Calculated properties

harmonic transition-state theory on optB88-vdW//rev-vdW-DF2 run on MoOF₄* + Zn* → MoOF₃* + ZnF* on Mo(110) predosed to 14.3 Zn per nm², 1.12 nm² cell (remark: the same calculation in rev-vdW-DF2 missed its lab check on clean surfaces' barriers; the barrier may be too low, as DFT didn't follow the whole path; DFT didn't follow the whole path; may be too fast, as any rise to the separated fragments isn't counted) finished: log10 of the forward rate constant in site⁻¹ s⁻¹ at 200 °C and unit coverages = 12.3, log10 of the forward rate constant in site⁻¹ s⁻¹ at 300 °C and unit coverages = 12.4, log10 of the forward rate constant in site⁻¹ s⁻¹ at 400 °C and unit coverages = 12.4
harmonic transition-state theory on RPBE//rev-vdW-DF2 run on reaction Ir(MeCp)(cod)* + O* → Ir(cyclo[CCH2CH2CHCHCH2CH2CH])(MeCp)* + OH* on Ir(211) precovered with 7.7 O per nm², 1.82 nm² cell, cod: 1,5-cyclooctadiene (remark: an adsorbed state may be short-lived; may be too fast, as any rise to the separated fragments isn't counted) finished: log10 of the forward rate constant in site⁻¹ s⁻¹ at 200 °C and unit coverages = -1.7, log10 of the forward rate constant in site⁻¹ s⁻¹ at 300 °C and unit coverages = 0.9, log10 of the forward rate constant in site⁻¹ s⁻¹ at 400 °C and unit coverages = 2.7
harmonic transition-state theory on optB88-vdW//rev-vdW-DF2 run on reaction SiIN(C(CH₃)(NCH₃))(CH₃)* ⟶ SiN(C(CH₃)(NCH₃))(CH₃)* + I* on a ScSi(010) slab terminated by Sc and Si (cell axes ordered c < a < b) (remark: the same calculation in rev-vdW-DF2 missed its lab check on barriers) finished: 200 °C forward rate constant, log10(k/s⁻¹) = 12.4, 300 °C forward rate constant, log10(k/s⁻¹) = 12.4, 400 °C forward rate constant, log10(k/s⁻¹) = 12.4, log10 of the reverse rate constant in s⁻¹ at 300 °C, per site at unit coverages = 0.8
harmonic transition-state theory on rev-vdW-DF2 run on decomposition of chemisorbed or physisorbed HCN to surface-bound CN and H on Al/Ru-terminated RuAl(110) (remark: this method missed its lab check on barriers) finished: 200 °C forward rate constant, log10(k/s⁻¹) = 4.5, 300 °C forward rate constant, log10(k/s⁻¹) = 6.2, 400 °C forward rate constant, log10(k/s⁻¹) = 7.3, log10 of the reverse rate constant in s⁻¹ at 300 °C, per site at unit coverages = 6.2, common logarithm of the reaction probability per molecule striking the surface from the gas at 300 °C = 0.0
harmonic transition-state theory on optB88-vdW//rev-vdW-DF2 run on reaction Ni(CH2CHCH2)2* → Ni(CH2CHCH2)* + CH2CHCH2* on Ni-terminated δ-Ni2Si(100) (axes b < a < c) precovered with 2.9 N(CH3)2 per nm², 1.05 nm² cell (remark: the same calculation in rev-vdW-DF2 missed its lab check on clean surfaces' barriers; the layer rearranges into a higher form than its reference, and a lower one may exist; an adsorbed state may be short-lived; DFT didn't follow the whole path; may be too fast, as any rise to the separated fragments isn't counted) finished: 200 °C forward rate constant, log10(k/s⁻¹) = 9.3, 300 °C forward rate constant, log10(k/s⁻¹) = 10.0, 400 °C forward rate constant, log10(k/s⁻¹) = 10.4
harmonic transition-state theory on rev-vdW-DF2 run on reaction SiCl₂N(C(CH₃)(NCH₃))(CH₃)* → SiClN(C(CH₃)(NCH₃))(CH₃)* + Cl* on Ni/Si-terminated NiSi(010) (axes b < a < c) (remark: this method missed its lab check on barriers) finished: 200 °C forward rate constant, log10(k/s⁻¹) = 11.7, 300 °C forward rate constant, log10(k/s⁻¹) = 11.8, 400 °C forward rate constant, log10(k/s⁻¹) = 12.0, log10 of the reverse rate constant in s⁻¹ at 300 °C, per site at unit coverages = 8.0
harmonic transition-state theory on RPBE//rev-vdW-DF2 run on cleavage of CHCOH* into CCOH* and H* on Al/Cu-terminated η2-CuAl(001) (setting with b shortest and a longest) finished: 200 °C forward rate constant, log10(k/s⁻¹) = -6.9, 300 °C forward rate constant, log10(k/s⁻¹) = -3.4, 400 °C forward rate constant, log10(k/s⁻¹) = -1.0, log10 of the reverse rate constant in s⁻¹ at 300 °C, per site at unit coverages = 3.5, common logarithm of the reaction probability per molecule striking the surface from the gas at 300 °C = -3.6
harmonic transition-state theory on optB88-vdW//rev-vdW-DF2 run on reaction Al(N(CH3)2)(dmap)* → Al(N(CH3)2)* + dmap* on Al/Cu-terminated θ-CuAl2(101), dmap: 1-dimethylamino-2-propoxide (remark: the same calculation in rev-vdW-DF2 missed its lab check on barriers; DFT didn't follow the whole path) finished: 200 °C forward rate constant, log10(k/s⁻¹) = -0.6, 300 °C forward rate constant, log10(k/s⁻¹) = 2.0, 400 °C forward rate constant, log10(k/s⁻¹) = 3.9, log10 of the reverse rate constant in s⁻¹ at 300 °C, per site at unit coverages = 5.6
harmonic transition-state theory on r²SCAN+rVV10//rev-vdW-DF2 run on reaction cyclo[C(CH₃)N(CH₃)SiHN(CH₃)]* → SiHN(C(CH₃)(NCH₃))(CH₃)* on Ni(111) (remark: the same calculation in rev-vdW-DF2 missed its lab check on barriers; a lower path, on which other bonds change too, may exist) finished: 200 °C forward rate constant, log10(k/s⁻¹) = 10.7, 300 °C forward rate constant, log10(k/s⁻¹) = 11.0, 400 °C forward rate constant, log10(k/s⁻¹) = 11.3, log10(k_rev/s⁻¹) at 300 °C = 6.3
harmonic transition-state theory on optB88-vdW//rev-vdW-DF2 run on O atom transfer from adsorbed HCO to the Al-terminated NiAl(100) surface, leaving CH* (remark: the same calculation in rev-vdW-DF2 missed its lab check on barriers) finished: 200 °C forward rate constant, log10(k/s⁻¹) = 9.6, 300 °C forward rate constant, log10(k/s⁻¹) = 10.3, 400 °C forward rate constant, log10(k/s⁻¹) = 10.7, log10 of the reverse rate constant in s⁻¹ at 300 °C, per site at unit coverages = -0.2
harmonic transition-state theory on rev-vdW-DF2 run on the reaction AlH(MeCp)* → AlH* + (MeCp)* on Al-terminated D023-ZrAl3(110) (remark: this method missed its lab check on barriers) finished: 200 °C forward rate constant, log10(k/s⁻¹) = 7.3, 300 °C forward rate constant, log10(k/s⁻¹) = 8.3, 400 °C forward rate constant, log10(k/s⁻¹) = 9.0, log10 of the reverse rate constant in s⁻¹ at 300 °C, per site at unit coverages = 9.6
harmonic transition-state theory on RPBE//rev-vdW-DF2 run on the reaction H2O* → OH* + H* on Ru(0001) precovered with 1.3 dmpd per nm², 1.59 nm² cell, dmpd: 2,4-dimethylpentadienyl finished: 200 °C forward rate constant, log10(k/s⁻¹) = 6.1, 300 °C forward rate constant, log10(k/s⁻¹) = 7.2, 400 °C forward rate constant, log10(k/s⁻¹) = 7.9, log10 of the reverse rate constant in s⁻¹ at 300 °C, per site at unit coverages = 5.2
harmonic transition-state theory on RPBE//rev-vdW-DF2 run on CH₃CH₂OH* → CH₂CH₂OH* + H* on Rh(111) precovered with 3.0 CH₂CHCH₂/nm², 1.01 nm² cell (remark: the reactant is unbound in this method, so this means little) finished: 200 °C forward rate constant, log10(k/s⁻¹) = -2.8, 300 °C forward rate constant, log10(k/s⁻¹) = -0.3, 400 °C forward rate constant, log10(k/s⁻¹) = 1.4
harmonic transition-state theory on optB88-vdW//rev-vdW-DF2 run on the reaction Hf(NH3)F4* → HfF4* + NH3* on Hf/N-terminated HfN(100) (remark: the same calculation in rev-vdW-DF2 missed its lab check on barriers) finished: 200 °C forward rate constant, log10(k/s⁻¹) = 2.3, 300 °C forward rate constant, log10(k/s⁻¹) = 4.2, 400 °C forward rate constant, log10(k/s⁻¹) = 5.5, log10 of the reverse rate constant in s⁻¹ at 300 °C, per site at unit coverages = 5.2
harmonic transition-state theory on r²SCAN+rVV10//rev-vdW-DF2 run on dissociation of adsorbed CoCl₂ into CoCl* and Cl* on the Co/Si-terminated (100) surface of CoSi at a Cl precoverage of 8.5 nm⁻², 1.17 nm² cell (remark: the same calculation in rev-vdW-DF2 missed its lab check on clean surfaces' barriers; the surface itself rearranges; the energy of spin polarization is rev-vdW-DF2's; the layer rearranges into a higher form than its reference, and a lower one may exist; an adsorbed state may be short-lived; the barrier may be too high, as the path starts above the reactants' lowest state; only an estimate, as no saddle converged; the slab's lower magnetic state isn't used; may be off by tenths of an eV, from the treatment of spin) finished: 200 °C forward rate constant, log10(k/s⁻¹) = 1.2, 300 °C forward rate constant, log10(k/s⁻¹) = 3.2, 400 °C forward rate constant, log10(k/s⁻¹) = 4.5
harmonic transition-state theory on optB88-vdW//rev-vdW-DF2 run on transfer of one fluorine atom from IrF₆* to the surface, leaving IrF₅*, on Al/Ir-terminated IrAl(110) with Ir preadsorbed at an areal density of 15.6 nm⁻², 1.02 nm² cell (remark: the same calculation in rev-vdW-DF2 missed its lab check on clean surfaces' barriers; DFT didn't follow the whole path; may be too fast, as any rise to the separated fragments isn't counted) finished: 200 °C forward rate constant, log10(k/s⁻¹) = 6.1, 300 °C forward rate constant, log10(k/s⁻¹) = 7.2, 400 °C forward rate constant, log10(k/s⁻¹) = 8.0, common logarithm of the reaction probability per molecule striking the surface from the gas at 300 °C = 0.0